First-principles data

clean Cu(111) single-crystal surface, ordered monolayer of the alcohol C4H10O (R-OH → RO* + ½ H2, R = butyl), molecular coverage 3.64 nm⁻², 1 per periodic cell by BEEF-vdW on rev-vdW-DF2 geometries (remark: not checked against measurements) -> reaction energy per molecule (from the uncoated surface and the gas, negative if favourable) -0.20 eV, work function of the uncoated surface 4.98 eV
bare monoclinic HfO2(001), ordered monolayer of the thiol C12H26S (R-SH → RS* + H*, R = dodecyl, H* on a surface anion), 2.53 molecules per nm², 2 per cell by optB88-vdW on rev-vdW-DF2 geometries (remark: not checked against measurements; includes a rearrangement of the surface) -> reaction energy per molecule (from the uncoated surface and the gas, negative if favourable) -2.86 eV
alpha-phase Al₂O₃ with a clean exposed (0001) plane, ordered monolayer of the thiol C12H10S (R-SH → RS* + H*, R = biphenyl-4-yl, H* on a surface anion), molecular coverage 2.56 nm⁻², 1 per periodic cell by optB88-vdW on rev-vdW-DF2 geometries (remark: not checked against measurements) -> reaction energy per molecule (from the uncoated surface and the gas, negative if favourable) -2.21 eV
bare wurtzite ZnO(10-10), ordered monolayer of the thiol C4H10S (R-SH → RS* + H*, R = butyl, H* on a surface anion), molecular coverage 3.98 nm⁻², 2 per periodic cell by optB88-vdW on rev-vdW-DF2 geometries (remark: not checked against measurements) -> reaction energy per molecule (from the uncoated surface and the gas, negative if favourable) -2.29 eV